First-principles data

1. LiPtPd2 (Cmmm): HISS DOS within ~0.4 eV of E_F 0.489 states/eV per atom
2. Ir2SbAsS2 (P21): PBEsol mean atomic volume 17.1 A^3/atom
3. TiNb3 (P4/mmm), Zr-for-Ti substitution, substituted fraction x = 1/8: r2SCAN DOS within ~0.4 eV of E_F 1.484 states/eV per atom
4. SrLa2SnO6 (R-3), K-for-Sr substitution, substituted fraction x = 1/4: r2SCAN+SOC ΔE_sub 5.00 eV
5. Li2Nb2Se3S (P3m1): HISS calculated band-gap energy 1.13 eV
6. LaIrSbO(100) (P4/nmm), 8.4-Å-thick slab: HSE06 calculated band-gap energy 0.00 eV
7. ScHf5N5 (P-1): PBEsol DOS within ~0.4 eV of E_F 0.317 states/eV per atom
8. Pb4Cd2Se5Te (P-3m1), neutral Pb-on-Se antisite (site 1 of 3), 36-atom cell, from the pure elements: PET-OMat-S (machine-learned potential) E_f 2.08 eV
9. Mg4Sc3Ag (P4/mmm), (110) surface, 12.3 Å film: r2SCAN DOS within ~0.2 eV of E_F 0.918 states/eV per atom
10. ZrTi3N2 (Amm2): r2SCAN+SOC heat of formation -1.41 eV atom⁻¹
11. Ti5Cu (Cmmm), (100) surface, 4.0 Å film: PBEsol specific surface energy 1.80 J m⁻²
12. ordered Sn0.5Si3.5Ge3C (Imm2), neutral Si-on-Ge antisite defect (site 1 of 3), 32-site supercell, all Δμ = 0 relative to the elemental phases: AM05 (remark: doubtful: it includes the strain energy of another functional's geometry) E_f -0.12 eV